Computed values

GAM predicts that Cd₃HgSe₄ (P-43m, No. 215) has a volume of 31.8 Å³ per atom.